Computed values

bismuth trichloride, nanosheet, uniaxially strained in-plane by -0.8%, normal to a shortest lattice vector by LDA -> valence band maximum below the vacuum level 7.83 eV